Calculated properties

Task: estimate the r2SCAN+rVV10//rev-vdW-DF2 result for the reaction ZrCp2Cl2* + Al(N(CH3)2)2* → ZrCp2Cl* + Al(N(CH3)2)2Cl* on Al-terminated D023-ZrAl3(110) (remark: this method puts whole depositions too far uphill).
Answer: reaction energy for separately adsorbed reactants and products -0.62 eV

Q: What does RPBE//rev-vdW-DF2 give for the reaction Al(CH3CH(CH2)CH3)(EtCp)* → Al(EtCp)* + CH3CH(CH2)CH3* on Al-terminated RuAl(100) (remark: this method puts whole depositions too far uphill)?
A: The reaction energy for separately adsorbed reactants and products is -0.06 eV.